Calculated properties

We ran HISS on a phosphorus substitutional on sulfur (PS) in tetragonal MgAg$_{2}$TiS$_{4}$ (space group I$\bar{4}$, #82) (1 out of 16) and found that its calculated energy gap between occupied and unoccupied states is 1.315 eV, its total spin moment per cell is 1 μ_B and its max. atomic spin moment m$_{s}$ is 0.380 μ_B.
When rhombohedral MgHfO$_{3}$ (magnesium hafnate) (space group R$\bar{3}$, #148) is calculated with DFT-PBEsol, the B$_{0}$ is 155 GPa.
We ran SOGGA11 on Cd substituting for Ga (site 1 of 3) in Y2AuZn3Ga4 (space group C222) (1 in 12) and found that its D(E) averaged from about 0.4 eV below to about 0.4 eV above E$_{F}$ is 0.323 states/eV per atom.
When neutral tin on the copper site (SnCu) in tetragonal Pd$_{2}$CuSn (space group P4/mmm, #123) (relative to the pure elements, supercell of 32 atoms) is calculated with DFT-PBEsol (remark: doubtful), the ΔE$_{f}$ is 0.77 eV.